Simulation summary

Task: estimate the DFT (r2SCAN) result for Pt₂NiMg (P4/mmm).
Answer: shear modulus 82 GPa and Young's modulus 214 GPa